Calculated properties

- Ru (P63/mmc), randomly placed As atoms on Ru sites, 3.1 per 100 lattice sites: GGA-PBEsol typical nearest-neighbour As–As separation 3.78 angstrom, typical interatomic distance from arsenic to the closest ruthenium atom 2.62 angstrom, typical nearest-neighbour Ru–Ru separation 2.61 angstrom